DFT results

## bare TiN(100), reaction imidazole → N2C3H3* + H* (by N-H scission, with the H going to the surface's N), 1.16 nm² cell
r²SCAN+rVV10 results
length of the new H-N bond in the product: 1.03 Å